Calculated properties

magnesium molybdenum nitride (Mg3MoN4) [No. 31], electrons
functional: HSE06 with spin–orbit coupling
Seebeck coefficient at 300 K (doping 1e+18 per cm³): -738 μV/K
Seebeck coefficient at 300 K (doping 1e+19 per cm³): -540 μV/K
Seebeck coefficient at 300 K (doping 1e+20 per cm³): -344 μV/K
Seebeck coefficient at 300 K (doping 1e+21 per cm³): -158 μV/K

magnesium indium niobium oxide (Mg2InNbO6) [No. 146]
functional: r2SCAN
remark: signs depend on the cell's orientation
ions' part of the Pockels coefficient (r33): 6.21 pm/V
ions' part of the Pockels coefficient (r51): 1.99 pm/V
ions' part of the Pockels coefficient (r22): -0.54 pm/V
ions' part of the Pockels coefficient (r11): -0.22 pm/V
ions' part of the Pockels coefficient (r13): -0.06 pm/V
ions' part of the Pockels coefficient (r41): -0.14 pm/V

BaAg2TiSe3S [P1], holes
functional: r²SCAN with spin–orbit coupling
remark: The undoped crystal's own electrons and holes change the coefficient by 10 μV/K or more up to 10¹⁸ per cm³ at 900 K, and the second set's often at heavier doping and lower temperature too. Those values hang on the gap, and on giving electrons and holes the same relaxation time. r2SCAN usually makes a gap too narrow. HSE06 gives these bands a gap of 1.33 eV
Seebeck coefficient at 600 K (doping 1e+18 per cm³): 489 μV/K
Seebeck coefficient at 600 K (doping 1e+19 per cm³): 296 μV/K
Seebeck coefficient at 600 K (doping 1e+20 per cm³): 124 μV/K

BaMgZn2F8 [P-1]
functional: r2SCAN
highest polar longitudinal frequency: 554 cm-1

CaScB2O6 [No. 148]
functional: r2SCAN
remark: may be too low, without LO-TO splitting
highest phonon frequency: 1219 cm-1

Cu2Si2As3P [No. 5], at 300 kelvin
functional: r2SCAN
frequency below which heat is carried (50%): 49 cm-1
frequency below which heat is carried (90%): 105 cm-1

lanthanum titanium arsenide (La3TiAs5) [No. 193]
functional: r2SCAN
remark: In frozen waves, with the same functional and other k-points, the mode nearest to the one at 42i cm⁻¹ lies at 66i, so that frequency is doubtful; In frozen waves, with the same functional and other k-points, the mode nearest to the one at 71 cm⁻¹ lies at 82, so that frequency is doubtful
bulk modulus: 74 GPa

samarium zirconium fluoride (SmZrF7) [No. 14]
functional: r2SCAN
mean on site force constant (Sm): 267 N/m
mean on site force constant (Zr): 474 N/m
mean on site force constant (F): 116 N/m